Calculated properties

Cu2 S4 Si1 Sr1(100) surface (I-42m, tetragonal), slab thickness = 9.2 Å | HSE03 | calculated band gap: 2.31 eV; vs experimental value: bulk Cu2 S4 Si1 Sr1 (trigonal): band gap 3.4 eV
Ga2 Sr1 Zn1(001) surface (Cmcm, orthorhombic), slab thickness = 13.4 Å | HSE06 | calculated band gap: 0.00 eV
Ba2Y2Bi2S (I4/mmm), (100) surface, 10.3 Å film | HSE12s | calculated band gap: 0.00 eV
Al3 Ga2 Ir1 Sc3, thin (10-10)-oriented layer, roughly 12 angstroms thick, using the ordered phase's crystallographic axes, outermost gallium atoms replaced by indium | HSE06 | calculated band gap: 0.00 eV
Al2 Co1 Ni2, thin (10-11)-oriented layer, roughly 9 angstroms thick, using the ordered phase's crystallographic axes, outermost aluminum atoms replaced by copper | PBEsol | calculated band gap: 0.00 eV
Ge4 Mo1 Nb1(100) surface (C2/m, monoclinic), slab thickness = 12.5 Å | HSE06 | calculated band gap: 0.00 eV
In1 Pd3 Sn1(100) surface (C2/m, monoclinic), slab thickness = 9.7 Å | HSE06 | calculated band gap: 0.00 eV
O3 Po4 S5 (P-43m, cubic) | N12-SX | calculated band gap: 0.71 eV
Cd3 Mg1 Te6 Zn2 (Cm, monoclinic) | r2SCANh | calculated band gap: 1.95 eV
Rh3 Ta1(0001) surface (P6_3/mmc, hexagonal), slab thickness = 8.8 Å | optB88-vdW | calculated band gap: 0.00 eV
F6 Mo1 Zn1(11-20) surface (R-3, rhombohedral), slab thickness = 13.0 Å | HSE12s | calculated band gap: 1.88 eV
Al8 Cu1 Ru3(010) surface (Immm, orthorhombic), slab thickness = 8.3 Å | HSE06 | calculated band gap: 0.00 eV
Ba5 S6 Sn1(010) surface (C2/m, monoclinic), slab thickness = 13.3 Å | r2SCAN+SOC | calculated band gap: 2.16 eV
In2Al3PAs4 (Cm), (010) surface, 4.1 Å film | HSE12 | calculated band gap: 2.84 eV
gallium(010) surface (Cmcm, orthorhombic), slab thickness = 4.0 Å | r2SCAN | calculated band gap: 0.00 eV; vs experimental value: bulk Ga (phase not stated): band gap 0 eV (a metal, no gap)
Au1 Nb3 (P4/mmm, tetragonal) | HSE06 | calculated band gap: 0.00 eV; vs experimental value: Au1 Nb3 (phase not stated): band gap 0 eV (a metal, no gap)
BaZn2Al5 (Immm), (100) surface, 6.3 Å film | r2SCAN | calculated band gap: 0.00 eV
Ni2 Pt1 Zn3 Zr3 (P-62m, hexagonal) | HISS | calculated band gap: 0.00 eV
Ta2PtPd4 (C2/m) | LDA | calculated band gap: 0.00 eV
C3 Si2 Ta1(110) surface (Cmc2_1, orthorhombic), slab thickness = 14.8 Å | PBEsol | calculated band gap: 0.00 eV
lanthanum tantalate(101) surface (I4_1/a, tetragonal), slab thickness = 9.7 Å | HSE06 | calculated band gap: 5.34 eV
Zr5Zn (P4/mmm), (110) surface, 6.7 Å film | HSE06 | calculated band gap: 0.00 eV
chalcopyrite copper gallium diselenide(110) surface, slab thickness = 5.9 Å | HSEsol | calculated band gap: 1.39 eV; vs experimental value: bulk CuGaSe2 (chalcopyrite, I-42d): band gap 1.68 eV
Ba1 Cu4 O4 Pb1 (I-4m2, tetragonal) | rSCAN | calculated band gap: 1.61 eV